DFT results

ordered Ba$_{0.5}$Sr$_{0.5}$ZrO$_3$ (Pmm2) | r2SCAN+rVV10 | electron effective mass 0.61 m₀